{"formula": "rock-salt HfN", "sg": "Fm-3m", "case": "(001) surface, 6.7 Å film", "xc": "DFT-PBEsol", "γ_surf [J/m^2]": 1.7}
{"formula": "MoW2Si6", "sg": "C222", "case": "(001) facet, thickness t = 13.3 Å", "xc": "DFT-PBEsol", "remark": "doubtful: it includes the strain energy of another functional's geometry", "γ_surf [J/m^2]": 2.3}